Computed values

YAg2CsCl6 (R-3) was studied in r2SCAN+SOC, where its CBM effective mass equals 0.52 m₀.

CsCl-type CsI (at 2 GPa) was studied in LDA, where its VRH shear modulus G equals 14.14 GPa, its E_Hill equals 36.07 GPa, its C11 equals 40.24 GPa, its C12 equals 20.06 GPa and its C44 equals 17.73 GPa. In experiments on CsI (CsCl type, Pm-3m) at ambient pressure, the shear modulus is 7.37 GPa (286 K, Hill average of single-crystal elastic constants, ultrasonic pulse), the C11 is 24.5 GPa (single crystal, 298 K), the C12 is 6.61 GPa (single crystal, 298 K) and the C44 is 6.29 GPa (single crystal, 298 K). In experiments on CsI (Pm-3m) at ambient pressure, the Young's modulus is 18 GPa.